{"compound": "Sn2Si6C7Ge", "space_group": "R3m, rhombohedral", "system": "neutral Ge self-interstitial, 48-atom simulation cell", "method": "DFT-HSE06", "DOS within ~0.4 eV of E_F [states/eV per atom]": 0.065}